Y$_4$SiSe$_3$ (space group Pm-3m)
functional: r2SCAN
Fermi-level density of states: 0.32 per eV per atom

ScZrZnAl (space group P4mm)
functional: r2SCAN
Fermi-level density of states: 0.30 per eV per atom

La$_2$IrIn$_8$ (space group P4/mmm)
functional: r2SCAN
Fermi-level density of states: 0.37 per eV per atom

Zr4AgAu3 (space group P4mm)
functional: r2SCAN
Fermi-level density of states: 0.52 per eV per atom

BaRhSn$_3$ (space group I4mm)
functional: r2SCAN
Fermi-level density of states: 0.38 per eV per atom

Sc2TiRh5B2 (space group P4/mbm)
functional: r2SCAN
Fermi-level density of states: 0.21 per eV per atom

GdIrSi$_3$ (space group I4mm)
functional: r2SCAN
Fermi-level density of states: 0.27 per eV per atom

CaLaTe$_2$ (space group P4/mmm)
functional: r2SCAN+rVV10
Fermi-level density of states: 0.37 per eV per atom

LaYC$_3$ (space group I2$_1$3)
functional: r2SCAN
Fermi-level density of states: 0.32 per eV per atom

ScNiC$_2$ (space group P4/nmm)
functional: r2SCAN
Fermi-level density of states: 0.42 per eV per atom

Y$_3$Rh$_6$Si$_5$ (space group Pmmn)
functional: r2SCAN
Fermi-level density of states: 0.37 per eV per atom

Y$_3$CoIn$_3$Sn$_2$ (space group P-62m)
functional: r2SCAN
Fermi-level density of states: 0.27 per eV per atom

Hf$_2$TiNbC$_4$ (space group P2/m)
functional: r2SCAN
Fermi-level density of states: 0.21 per eV per atom

La$_2$MnPt$_3$Ga$_4$ (space group P-4m2)
functional: r2SCAN
Fermi-level density of states: 0.62 per eV per atom

Zr$_4$Co$_2$N (space group Fd-3m)
functional: r2SCAN
Fermi-level density of states: 0.52 per eV per atom

BaCu$_4$SbAs$_2$ (space group P4/mmm)
functional: r2SCAN
Fermi-level density of states: 0.34 per eV per atom

TaMo2 (space group I4/mmm)
functional: r2SCAN
Fermi-level density of states: 0.37 per eV per atom

rhombohedral CuTi$_2$S$_4$
functional: r2SCAN
Fermi-level density of states: 0.41 per eV per atom

Ca$_3$Ag$_2$Au$_4$ (space group C2/m)
functional: r2SCAN
Fermi-level density of states: 0.31 per eV per atom

BaTaS3 (space group P63/mmc)
functional: r2SCAN
Fermi-level density of states: 0.23 per eV per atom

VMn$_6$Ga$_3$ (space group P2$_1$/m)
functional: r2SCAN
Fermi-level density of states: 0.52 per eV per atom

TlFe$_3$Te$_3$ (space group P2$_1$/m)
functional: r2SCAN
Fermi-level density of states: 0.67 per eV per atom

Pd$_2$GaAl$_8$ (space group C2/m)
functional: r2SCAN
Fermi-level density of states: 0.22 per eV per atom

Ti$_2$Co$_2$In (space group Immm)
functional: r2SCAN
Fermi-level density of states: 0.64 per eV per atom